Computed values

compound; functional; remark; result
single Co adatom on Co(0001) with 25% of the surface-layer atoms replaced by Ti; transition-state theory on RPBE; "not checked against measurements; the added element's arrangement is assumed"; "surface-diffusion hop rate per path, lowest-barrier direction, 25 °C 0.74 s⁻¹; surface-diffusion hop rate per path, lowest-barrier direction, 100 °C 270 s⁻¹; surface-diffusion hop rate per path, lowest-barrier direction, 250 °C 220000 s⁻¹; surface-diffusion hop rate per path, lowest-barrier direction, 400 °C 9.3e+06 s⁻¹"
a single Mo adatom on W(110) with In in a quarter of its top layer; transition-state theory on r²SCAN+rVV10; "not checked against measurements; the added element's arrangement is assumed"; "surface-diffusion hop rate per path, lowest-barrier direction, 25 °C 1.6e-21 s⁻¹; surface-diffusion hop rate per path, lowest-barrier direction, 100 °C 1e-14 s⁻¹; surface-diffusion hop rate per path, lowest-barrier direction, 250 °C 6e-07 s⁻¹; surface-diffusion hop rate per path, lowest-barrier direction, 400 °C 0.012 s⁻¹"
single adatom of Mo on Cu(111) with one quarter of its top-layer sites taken by Si; transition-state theory on r²SCAN+rVV10; "not checked against measurements; functionals disagree on its spin; the added element's arrangement is assumed"; "surface-diffusion hop rate per path, lowest-barrier direction, 25 °C 6.9e+06 s⁻¹; surface-diffusion hop rate per path, lowest-barrier direction, 100 °C 8.7e+07 s⁻¹; surface-diffusion hop rate per path, lowest-barrier direction, 250 °C 1.6e+09 s⁻¹; surface-diffusion hop rate per path, lowest-barrier direction, 400 °C 8e+09 s⁻¹"
single silicon atom on the TiN(111) surface capped by a full NH monolayer at the lattice sites of the next nitrogen layer; transition-state theory on rev-vdW-DF2 with r²SCAN+rVV10's prefactor; "the same calculation in r2SCAN+rVV10 missed its lab check on barriers; an idealized termination"; "surface-diffusion hop rate per path, lowest-barrier direction, 25 °C 1.2 s⁻¹; surface-diffusion hop rate per path, lowest-barrier direction, 100 °C 450 s⁻¹; surface-diffusion hop rate per path, lowest-barrier direction, 250 °C 390000 s⁻¹; surface-diffusion hop rate per path, lowest-barrier direction, 400 °C 1.7e+07 s⁻¹"
single Mo adatom on Mo(110) with 25% of the surface-layer atoms replaced by W; transition-state theory on RPBE with r²SCAN+rVV10's prefactor; "not checked against measurements; the added element's arrangement is assumed"; "surface-diffusion hop rate per path, lowest-barrier direction, 25 °C 55 s⁻¹; surface-diffusion hop rate per path, lowest-barrier direction, 100 °C 7200 s⁻¹; surface-diffusion hop rate per path, lowest-barrier direction, 250 °C 1.9e+06 s⁻¹; surface-diffusion hop rate per path, lowest-barrier direction, 400 °C 4.1e+07 s⁻¹"
a single Cu adatom on two layers of pseudomorphic Re on Ru(0001); transition-state theory on PBEsol with r²SCAN+rVV10's prefactor; "not checked against measurements; the added element's arrangement is assumed; only a scale, as the barrier is under 3 kT"; surface-diffusion hop rate per path, lowest-barrier direction, 400 °C 1.4e+11 s⁻¹
a single Ir adatom on Ir(111) with Al in a quarter of its top layer; transition-state theory on RPBE with r²SCAN+rVV10's prefactor; "not checked against measurements; the added element's arrangement is assumed"; "surface-diffusion hop rate per path, lowest-barrier direction, 25 °C 980000 s⁻¹; surface-diffusion hop rate per path, lowest-barrier direction, 100 °C 1.9e+07 s⁻¹; surface-diffusion hop rate per path, lowest-barrier direction, 250 °C 5.6e+08 s⁻¹; surface-diffusion hop rate per path, lowest-barrier direction, 400 °C 3.6e+09 s⁻¹"
one adsorbed Ta atom on an Ti(0001) substrate; transition-state theory on RPBE with PBEsol's prefactor; "the same calculation in r2SCAN+rVV10 missed its lab check on barriers; only a scale, as the barrier is under 3 kT"; "surface-diffusion hop rate per path, lowest-barrier direction, 25 °C 1.7e+11 s⁻¹; surface-diffusion hop rate per path, lowest-barrier direction, 100 °C 2.6e+11 s⁻¹; surface-diffusion hop rate per path, lowest-barrier direction, 250 °C 4.1e+11 s⁻¹; surface-diffusion hop rate per path, lowest-barrier direction, 400 °C 5.3e+11 s⁻¹"
one N atom adsorbed on bare β-Mo2N-type tetragonal W2N(001); transition-state theory on r²SCAN+rVV10 with rev-vdW-DF2's prefactor; "this method missed its lab check on barriers; the adatom is metastable, as it's lower once it enters or rearranges the surface; the slab's magnetism may be an artefact; the surface is metastable, as it has a lower form"; "surface-diffusion hop rate per path, lowest-barrier direction, 25 °C 33 s⁻¹; surface-diffusion hop rate per path, lowest-barrier direction, 100 °C 7100 s⁻¹; surface-diffusion hop rate per path, lowest-barrier direction, 250 °C 3.2e+06 s⁻¹; surface-diffusion hop rate per path, lowest-barrier direction, 400 °C 9.2e+07 s⁻¹"
isolated Cu_ad on Ta(110) (biaxial tension, ε = 3%); transition-state theory on RPBE with r²SCAN+rVV10's prefactor; not checked against measurements; "surface-diffusion hop rate per path, lowest-barrier direction, 25 °C 9.8e+06 s⁻¹; surface-diffusion hop rate per path, lowest-barrier direction, 100 °C 1e+08 s⁻¹; surface-diffusion hop rate per path, lowest-barrier direction, 250 °C 1.4e+09 s⁻¹; surface-diffusion hop rate per path, lowest-barrier direction, 400 °C 6.1e+09 s⁻¹"
one adsorbed Hf atom on an Ni(111) substrate; transition-state theory on r²SCAN+rVV10 with RPBE's prefactor; this method missed its lab check on barriers; "surface-diffusion hop rate per path, lowest-barrier direction, 25 °C 1.5e+10 s⁻¹; surface-diffusion hop rate per path, lowest-barrier direction, 100 °C 3.9e+10 s⁻¹"
single Rh adatom on Rh(111) with 25% of the surface-layer atoms replaced by Ta; transition-state theory on r²SCAN+rVV10 with PBEsol's prefactor; "not checked against measurements; the program warned about an electronic state; the slab's magnetism may be an artefact; the added element's arrangement is assumed"; "surface-diffusion hop rate per path, lowest-barrier direction, 25 °C 210 s⁻¹; surface-diffusion hop rate per path, lowest-barrier direction, 100 °C 22000 s⁻¹; surface-diffusion hop rate per path, lowest-barrier direction, 250 °C 4.3e+06 s⁻¹; surface-diffusion hop rate per path, lowest-barrier direction, 400 °C 8.1e+07 s⁻¹"